DFT results

HISS + transition-state theory with a kT/h prefactor predicts that near-interface V_O, SiO<sub>2</sub> on Si-strained Si<sub>0.5</sub>Ge<sub>0.5</sub>(001) (0.9 Å into the Si0.5Ge0.5 from interface 1, total charge 0, reaction: Si-Si + HF → Si-F + H-Si) (remark: one path at one site in one model; not checked against measurements) has a log10 of the zero-point-corrected reverse rate per second (at 125 °C) of -21.1 and a log10 of the zero-point-corrected reverse rate per second (at 400 °C) of -7.0. HISS + transition-state theory with a kT/h prefactor predicts that V_O defect in the interface region of a-HfO<sub>2</sub> on a-InGaZn<sub>4</sub>O<sub>7</sub> (5.4 Å into the amorphous HfO2 from interface 1, total charge +2, reaction: H in the O vacancy + H on a nearby anion → the vacancy + H2) (remark: one path at one site in one model; the vacancy has moved by the end; not checked against measurements) has a log10 of the zero-point-corrected reverse rate per second (at 125 °C) of 8.5 and a log10 of the zero-point-corrected reverse rate per second (at 400 °C) of 10.5. HSE06 + transition-state theory with a kT/h prefactor predicts that a near-interfacial O vacancy in the Al<sub>2</sub>O<sub>3</sub>/InP(001) heterostructure (In-terminated substrate) (0.1 Å into the amorphous Al2O3 from interface 1, the upper cation-terminated (001) face of InP against Al2O3, total charge +2, reaction: H in the O vacancy + H on a nearby anion → the vacancy + H2) (remark: one path at one site in one model; not checked against measurements) has a log10 of the zero-point-corrected reverse rate per second (at 125 °C) of 2.8 and a log10 of the zero-point-corrected reverse rate per second (at 400 °C) of 7.1. r²SCAN + transition-state theory with a kT/h prefactor predicts that near-interface V_O, SiO<sub>2</sub> on Si-strained Si<sub>0.75</sub>Ge<sub>0.25</sub>(001) (5.7 Å into the amorphous SiO2 from interface 1, total charge 0, reaction: Si-Si + HF → Si-F + H-Si) (remark: one path at one site in one model; not checked against measurements) has a log10 of the zero-point-corrected reverse rate per second (at 125 °C) of -33.3 and a log10 of the zero-point-corrected reverse rate per second (at 400 °C) of -14.2. r²SCAN + transition-state theory with a kT/h prefactor predicts that a •C≡C3 dangling-bond defect centered on a top-layer Si site near the SiO<sub>2</sub>/4H-SiC{0001} interface (model 4) (0.9 Å into the 4H-SiC from interface 1, the Si face, (0001), of 4H-SiC against SiO2, total charge -1, reaction: C-H → bare C + H in a nearby bond) (remark: one path at one site in one model; the bonds that change differ from those named; the products have a lower arrangement; the same calculation in HSE06 missed its lab check) has a log10 of the zero-point-corrected reverse rate per second (at 125 °C) of -2.0 and a log10 of the zero-point-corrected reverse rate per second (at 400 °C) of 4.3. HISS + transition-state theory with a kT/h prefactor gives an O vacancy near the interface of amorphous Al2O3 on amorphous SiO2 (6.1 Å into the amorphous SiO2 from interface 1, total charge 0, reaction: among the atoms of Si-Si + a free H atom, a step that forms Si-H) (remark: one path at one site in one model; a more direct path may be much lower; not checked against measurements) a log10 of the zero-point-corrected reverse rate per second (at 125 °C) of -30.3 and a log10 of the zero-point-corrected reverse rate per second (at 400 °C) of -12.4. r²SCAN+rVV10 + transition-state theory with a kT/h prefactor predicts that a non-defective In-O bond near the Al<sub>2</sub>O<sub>3</sub>-on-In<sub>0.5</sub>Ga<sub>0.5</sub>As(001) interface (cation-terminated) (0.5 Å into the amorphous Al2O3 from interface 1, the upper cation-terminated (001) face of In0.5Ga0.5As against Al2O3, total charge 0, reaction: In-O + H2O → In-OH + H-O) (remark: one path at one site in one model; the products have a lower arrangement; not checked against measurements) has a log10 of the zero-point-corrected reverse rate per second (at 125 °C) of 4.4 and a log10 of the zero-point-corrected reverse rate per second (at 400 °C) of 8.1. r²SCAN+rVV10 + transition-state theory with a kT/h prefactor predicts that a Si dangling bond (backed by three Si) near the interface of SiO2 on Si(001) (model 3) (0.8 Å into the Si from interface 2, total charge 0, reaction: Si• + H2O → Si-OH + H) (remark: one path at one site in one model; the bonds that change differ from those named; the released atom ends up bonded, not free; an end point may not be fully relaxed; the path dips below its end; the products have a lower arrangement; not checked against measurements) has a log10 of the zero-point-corrected reverse rate per second (at 125 °C) of 3.7 and a log10 of the zero-point-corrected reverse rate per second (at 400 °C) of 7.7. HSE06 + transition-state theory with a kT/h prefactor gives a Ga dangling bond (backed by three As) near the interface of HfO2 on GaAs(110) (1.0 Å into the GaAs from interface 1, the upper (110) face of GaAs against HfO2, total charge 0, reaction: Ga• + H2O → Ga-OH + H) (remark: one path at one site in one model; the released atom ends up bonded, not free; may include a change elsewhere in the stack; not checked against measurements) a log10 of the zero-point-corrected reverse rate per second (at 125 °C) of -2.1 and a log10 of the zero-point-corrected reverse rate per second (at 400 °C) of 4.3. HSE06 + transition-state theory with a kT/h prefactor predicts that V_O defect in the interface region of a-Hf<sub>0.5</sub>Zr<sub>0.5</sub>O<sub>2</sub> on a-SiO<sub>2</sub> (5.4 Å into the amorphous SiO2 from interface 1, total charge 0, reaction: Si-Si + H2 → Si-H + H-Si) (remark: one path at one site in one model; the products have a lower arrangement; not checked against measurements) has a log10 of the zero-point-corrected reverse rate per second (at 125 °C) of -8.0 and a log10 of the zero-point-corrected reverse rate per second (at 400 °C) of 0.8. HISS + transition-state theory with a kT/h prefactor gives a threefold-coordinated Ge with two Si and one Ge neighbours and an unpaired dangling bond, near SiO<sub>2</sub> on relaxed Si<sub>0.25</sub>Ge<sub>0.75</sub>(001) (0.9 Å into the Si0.25Ge0.75 from interface 1, total charge 0, reaction: Ge-H → H in one of that atom's back bonds) (remark: one path at one site in one model; the products have a lower arrangement; the same calculation in HSE06 missed its lab check) a log10 of the zero-point-corrected reverse rate per second (at 125 °C) of 9.8 and a log10 of the zero-point-corrected reverse rate per second (at 400 °C) of 11.3. HISS + transition-state theory with a kT/h prefactor gives a Si dangling bond (backed by three Si, a model of the Pb1 centre) near the interface of Si<sub>4</sub>O<sub>5</sub>N<sub>2</sub> layer on Si(001) (1.0 Å into the Si from interface 2, total charge +1, reaction: Si-H → H in one of that atom's back bonds) (remark: one path at one site in one model; the bonds that change differ from those named; the same calculation in HSE06 missed its lab check) a log10 of the zero-point-corrected reverse rate per second (at 125 °C) of 7.0 and a log10 of the zero-point-corrected reverse rate per second (at 400 °C) of 9.7. HISS + transition-state theory with a kT/h prefactor predicts that V_O defect in the interface region of a-ZrO<sub>2</sub> on a-Al<sub>2</sub>O<sub>3</sub> (0.6 Å into the amorphous ZrO2 from interface 1, total charge +2, reaction: H in the O vacancy + H on a nearby anion → the vacancy + H2) (remark: one path at one site in one model; the vacancy has moved by the end; the products have a lower arrangement; not checked against measurements) has a log10 of the zero-point-corrected reverse rate per second (at 125 °C) of -1.5 and a log10 of the zero-point-corrected reverse rate per second (at 400 °C) of 4.6.